Calculated properties

When the band of the C-C stretch of CH bonded to two C (mixed with the skeletal bend at CH bonded to two C; bend of CH bonded to two C; the 4th highest in wavenumber of 4 such; one mode per cell) at the reacting site after the step O-H* + SiPh(OMe)3 → O-SiPh(OMe)2* + MeOH on (101)-oriented alpha-cristobalite SiO₂ with 4.9 Q3 Si-OH surface sites per nm² (1.6 nm² surface cell) is calculated with DFT-PBEsol (remark: not checked against measurements; another conformer than in r2SCAN+rVV10; the product may have lower forms; rough, from few k-points), the IR intensity per cell summed over both in-plane directions is 0.4 km/mol.